formula; symmetry; system; method; remark; result
(10-14)-oriented MgCl2 surface; -; top Mg atom (originally bonded to 5 Cl) carrying 1 PF3, simulation cell with a 1.56 nm² cross-section parallel to the surface; r²SCAN+rVV10; -; "atomic charge of Mg from Bader analysis 1.73 e; total Bader charge of the ligands -0.02 e; outward displacement of the Mg atom 0.09 angstrom; shortest Mg–surface bond length 2.42 angstrom; no. of Mg-surface bonds left 5"
gaseous SnH2Br; -; name: bromodihydridotin; binary-encounter-Bethe (BEB) theory on G0W0 levels//ωB97X-D3(BJ); not checked against measurements; "electron collisional ionisation rate coefficient in a Maxwellian plasma with kT_e = 2 eV 4.7e-16 m³/s; electron collisional ionisation rate coefficient in a Maxwellian plasma with kT_e = 3 eV 3.4e-15 m³/s; electron collisional ionisation rate coefficient in a Maxwellian plasma with kT_e = 5 eV 1.9e-14 m³/s; electron collisional ionisation rate coefficient in a Maxwellian plasma with kT_e = 10 eV 8.6e-14 m³/s"
a-InGaZnO (In:Ga:Zn = 1:3:6); -; "O atom (bonded to 1 In, 1 Ga and 2 Zn; 3.32 Å from the defect) at an O vacancy (charge +2; the missing O was bonded to 1 In and 3 Zn; nearest metals Zn at 2.2 Å, Zn at 2.2 Å, Zn at 2.3 Å, In at 2.4 Å and Zn at 3.0 Å)"; r2SCAN; "such values missed their lab check; a learned potential made the glass; includes a lasting rearrangement of the glass"; "¹⁷O quadrupole coupling C_Q (eQV_zz/h) 2.10 MHz; η_Q 0.61"
half-monolayer (2×1) phase of O in triply coordinated sites on W(110); -; "N atom (in H3N2; bonded to 2 H and N, and to W of the surface) of the adsorbed product of the step N2H4 → NHNH2* + H* (N2H4 dissociates at a bond to H), coverage = 0.88/nm2"; r²SCAN+rVV10; the product may have lower forms; "length of the N–H bond 1.02 angstrom; N–N bond length 1.44 angstrom; N–W bond length to the surface 2.28 angstrom; vertical distance above the highest heavy atom of the adsorbate-free surface 0.9 angstrom"
a (110) superlattice of perovskite SrTiO3 and CaTiO3; -; 1 and 3 cation planes in turn, stress-free, space group Pcc2, pseudocubic axes a ≤ b; LDA; "not checked against measurements; omits the quantum motion that keeps real SrTiO3 non-polar"; "average a-axis polar displacement of titanium atoms 0.000 angstrom; mean Ti polar displacement ⟨u_b⟩ 0.000 angstrom; average c-axis polar displacement of titanium atoms 0.119 angstrom"
water attack facilitated by NH3(aq) on the SiN_x model cluster Si(OH)2F-NHSiH3 with rupture of the Si–N bond; -; 3 additional explicit water molecules, 1 M etchant, associative mechanism; ωB97M-V/SMD//B3LYP-D4; this method missed its lab check; "complexation free energy at 25 °C (reactant complex minus separated reactants) 10.0 kJ mol⁻¹; free energy of TS1 (Si–O formation with H transfer) relative to the isolated reactants at 25 °C 36.4 kJ mol⁻¹; Gibbs free energy of the first intermediate (adduct) relative to the separated reactants at 25 °C 12.1 kJ mol⁻¹; relative Gibbs energy of TS2 (hydrogen transfer, 25 °C, separated reactants as zero) 26.8 kJ mol⁻¹; Gibbs free energy of the second intermediate (adduct) relative to the separated reactants at 25 °C 7.0 kJ mol⁻¹; relative Gibbs energy of TS3 (Si-N scission, 25 °C, separated reactants = 0) 13.3 kJ mol⁻¹"
interstitial Sn in amorphous Ni50Zr50; -; optimized from starting points in the largest free-volume pockets, avg. over sites; PBEsol on r²SCAN geometries; "not checked against measurements; a learned potential made the glass"; insertion energy relative to bulk Sn -0.38 eV
BAs (F-43m) with Ge on 3.12% of the B sites (1.1×10²¹ cm⁻³); -; periodic array of neutral dopants, at the undoped r2SCAN lattice, no spin-orbit coupling; LAK on r²SCAN geometries; not checked against measurements; "shift of the lowest split CBM level upon doping -0.121 eV; spectral weight (split conduction band edge, lowest level) 89 %; energy shift on doping of the second-lowest component of the split conduction band minimum -0.065 eV; spectral weight of the second-lowest level of the split conduction band edge 8 %"
aqueous cleavage of the Si-O bond of Si(CH3)2-O in the ring Si(CH3)2O(SiH2O)3 (a cluster model of a low-k organosilicate) by acid hydrolysis with H3O⁺; -; 3 additional explicit water molecules, 1 M etchant, associative mechanism; PBE0-D3(BJ)/SMD//B3LYP-D4; "this method missed its lab check; probably too high, as the hydronium must stay beside the bond"; "complexation free energy at 25 °C (reactant complex minus separated reactants) 30.3 kJ mol⁻¹; G_rel of the 1st TS (Si–O formation with 2-fold H transfer, 25 °C, separated reactants as reference) 102.6 kJ mol⁻¹; Gibbs free energy change from the separated reactants to the product complex at 25 °C 44.6 kJ mol⁻¹"
monoclinic ZrO2(001) after fluorination, with 7.5 F atoms/nm² in bridge sites; -; "C atom (in C3H9Si; bonded to 3 H and Si; C-Si 1.87 Å) of reacted SiMe3Cl (split into C3H9Si (on O) and Cl (on Zr)), coverage = 0.93/nm2"; r²SCAN on r²SCAN+rVV10 geometries; other products may be lower; "net Bader charge of the carbon atom in the ground state -0.65 e; Bader charge of C with the core hole (hole charge included) -1.40 e; adsorbate Bader electron gain in the core-hole state (overstates charge transfer) 0.12"
Pb2ZrTiO6 (PZT 50/50); R3m; Ni replacing Zr; HSE06; this charge state isn't settled; "d_min(Ni–O), q = +6 1.85 angstrom; displacement of Ni from the lattice site in charge state +6 0.24 angstrom; d_min(Ni–O), q = 0 1.82 angstrom; displacement of Ni from the lattice site in charge state 0 0.30 angstrom; d_min(Ni–O), q = -2 2.03 angstrom; displacement of Ni from the lattice site in charge state -2 0.15 angstrom"
SiC (silicon carbide); F-43m; under uniaxial compression along [110], all other stress components relaxed; r2SCAN; past the first instability in r2SCAN; "relative volume change at 14% compressive strain -11.1 %; relative volume change at 16% compressive strain -12.7 %; relative volume change at 18% compressive strain -14.2 %; relative volume change at 20% compressive strain -14.9 %; relative volume change at 20.8% compressive strain -15.0 %; relative volume change at 22% compressive strain -15.3 %"
Co(iPr-dad)2 adsorbed on Co/Si-terminated CoSi2(110); -; iPr-dad: 1,4-diisopropyl-1,4-diazabutadiene; optB88-vdW//rev-vdW-DF2; the same calculation in rev-vdW-DF2 missed its lab check; "ΔE_ads (negative for stable adsorption) -1.87 eV; formation energy w.r.t. Co(s) + CH4(g) + NH3(g) + H2(g) 13.76 eV"
HfZrO4; Pc; La on Hf's site next to W on Hf's site, polar orthorhombic phase, Hf and Zr in alternate (001) planes, charge -1, spin 1, about C1 symmetry, nucleus: O with 2 Zr at 2.08 to 2.34 Å, 1 W at 2.12 Å, 1 Hf at 2.21 Å and 1 O at 2.39 Å, 2.12 Å from the atom with the most spin; r²SCAN on HSE06 geometries; in a test radical the isotropic part was over 25% off the all-electron value; "¹⁷O hyperfine coupling (A_xx + A_yy + A_zz)/3 -1.98 MHz; ¹⁷O anisotropic HFCC A_aniso (A∥ = A_iso + 2A_aniso) 2.02 MHz"
Si vacancy with N in place of C beside it near the interface of nitrided SiO2 on the polar faces of 4H-SiC; -; 3.2 Å from interface 1 into the 4H-SiC, Si-face (0001) 4H-SiC in contact with nitrided SiO2; HSE06; "one site in one model; this method missed its lab check"; C-13 isotropic hyperfine constant (A_iso) on the maximum-spin atom, charge state -1 55.1 MHz
interfacial diffusion of Sn at the Cu(111)/TaN(0001) coincidence interface with N-terminated WC-type TaN; -; 4:3 lattice match, 30° rotation, strains of -0.6% and -0.6% in TaN; PBEsol; "the same calculation in r2SCAN missed its lab check; an idealized interface"; "E_m of the substitutional Sn–Cu vacancy pair along [-101] 1.01 eV; E_m of the substitutional Sn–Cu vacancy pair along [1-21] 1.01 eV"
clean TiN(100); -; "surface Ti atom (bonded to 5 N, and to F of the adsorbate; 0.1 Å below the adsorbate-free surface's top heavy atom) beside intact adsorbed CH3F, coverage = 0.86/nm2"; r²SCAN on r²SCAN+rVV10 geometries; -; "net Bader charge of the titanium atom in the ground state 1.85 e; Bader charge of Ti with the core hole (hole charge included) 1.48 e"
O-vacancy defect in an a-In-Hf-O film composition of In:Hf = 5:1 (atomic); -; mean over sites, Fermi level at the conduction band minimum, against ½O2; HSE06; "a learned potential made the glass; not checked against measurements"; formation energy of the defect in the +2 charge state 2.59 eV
BN (boron nitride); F-43m; (111) slab, 18.8 Å thick slab, stepped cut, 5.11 × 5.11 Å surface cell, γ = 60°, topmost B atom on one of the two faces; r2SCAN; "may depend on the slab's thickness; the slab has begun to turn into another phase"; "Bader charge 2.26 e; closest B-N contact 1.426 angstrom"
F-43m CdTe containing 2.3×10²⁰ cm⁻³ of Sb_Te defects (1.56% of Te sites); -; non-SOC calculation, ordered array of charge-neutral dopants, undoped r2SCAN+rVV10 cell parameters; LAK on r²SCAN geometries; "not checked against measurements; its carriers are neither clearly free nor bound"; "normalized valence-band group velocity (to the undoped band), corrected for dopant-superlattice folding, at the one-hole-per-dopant level 0.81; fraction of spectral weight preserved in the unfolded valence band at the energy that one hole per impurity atom would reach 57 %; Sb share of the valence band at the Fermi level for one hole per dopant 18 %; share of the band on the replaced atom before doping, valence band, at the level that one hole per dopant would reach 1.3 %"
layered hexagonal (held flat) ZnO with Li on 25% of the cation sites and Al on 25% of the cation sites; -; stress-free, one quasi-random Zn24Li12Al12O48 cell; PBEsol; not checked against measurements; energy referenced to the wurtzite polymorph 54.5 meV per formula unit
amorphous InGaZnO4 surface model (OH coverage = 6.9 nm⁻²); -; band of the umbrella of CH3 bonded to Al (2 modes per cell) at the reacting site after the step O-H* + AlMe3 → O-AlMe2* + CH4, cell covering 1.2 square nanometres; rev-vdW-DF2; "not checked against measurements; one small patch, and a learned potential made the glass; the product may have lower forms"; integrated IR absorption intensity per cell, polarised along the surface normal 6.6 km/mol
amorphous MgSiO3; -; one Kr atom, at one cell's lowest site, centred 2.61 Å from the nearest atom of the undisturbed glass, closest contact Kr to Mg 2.64 Å; r²SCAN on r²SCAN+rVV10 geometries; "not checked against measurements; a learned potential made the glass; bonds of the glass change"; insertion energy (from the gas phase, negative when bound) 0.98 eV
substitutional fluorine impurity (F_O) in an amorphous oxide of Ga and Zn in the atomic ratio 2:1; -; O site with bonds to Ga (1.84, 1.88 Å) and Zn (1.96 Å) before defect formation, ε_F at the CBM, μ = ½E(F2) and ½E(O2); HSE06 (relaxed in HSE06); "a learned potential made the glass; not checked against measurements; one site in one model; includes a lasting rearrangement of the glass"; formation energy of the defect in the +1 charge state -0.37 eV